Simulation summary

Crystal	System	Functional	Remark	Result
a-SiO₂ with 4.1 OH/nm²	reaction O-H* + O-WF5* → (O)2WF4* + HF (later ligand exchange; following O-H* + WF6 → O-WF5* + HF; the grafted W is bonded to one O of the surface), 1.45 nm² supercell	r2SCAN+rVV10	this method missed its lab check on barriers; one patch of a glass that a learned potential made	ΔE‡ 0.90 eV; reverse activation barrier measured from the adsorbed final state 0.53 eV
a-InGaZnO₄ (low density, 4.75 g/cc)	In atom (neighbours O at 2.05, 2.06, 2.10 and 2.11 Å; nearest metal Zn at 3.07 Å; 2.53 Å from the defect) at an O vacancy (charge +2; the missing O was bonded to 1 In, 1 Ga and 1 Zn; nearest metals Ga at 2.1 Å, In at 2.5 Å, Zn at 2.5 Å, In at 3.3 Å and Ga at 3.4 Å)	DFT-r2SCAN	not checked against measurements; a learned potential made the glass; without the cell's charged background, about 0.2 eV higher per unit of positive charge; with the core hole its sign may differ	initial-state In 1s core-level binding energy shift relative to the In average in the defect-free film 0.91 eV; In 1s binding energy shift in the initial-state approximation, relative to the same atom without the defect 1.18 eV
trimethyl(pyrrolidino)silane adsorbed on hydroxylated monoclinic HfO2(-111), with 2.3 terminal OH and 2.3 bridging OH per nm²	non-dissociative adsorption, θ = 0.76 nm⁻²	r2SCAN+rVV10	-	surface distortion energy 0.35 eV; adsorbate deformation energy 0.45 eV; interaction energy between the deformed adsorbate and the deformed surface -2.17 eV; dispersion component of the adsorption energy from the nonlocal correlation functional -0.74 eV
Cu diffusion along the (10-12)[1-210] symmetric tilt grain boundary in hcp Ru	-	DFT-r2SCAN	this method missed its lab check	energy of substitutional Cu relative to the lowest-energy Cu configuration there 0.00 eV; energy of the Cu–vacancy pair on the Ru lattice sites above the Cu ground-state configuration there 1.36 eV; energy of the Cu interstitial/interstitialcy relative to the lowest-energy Cu configuration there 3.37 eV
H₂O adsorbed on the clean Rh(111) surface	non-dissociative adsorption, θ = 1.01 nm⁻²	rev-vdW-DF2	the same calculation in r2SCAN+rVV10 missed its lab check	energy of adsorption, negative when adsorption is favorable -0.51 eV
C₂H₂ adsorbed on Si(100)-(2×1) with one OH and one H per dimer, all OH on the same side of the row	non-dissociative adsorption, θ = 0.85 nm⁻²	ωB97M-V//r2SCAN+rVV10	not checked against measurements; at best metastable, as a reacted form is lower in r2SCAN+rVV10	energy of adsorption, negative when adsorption is favorable -0.35 eV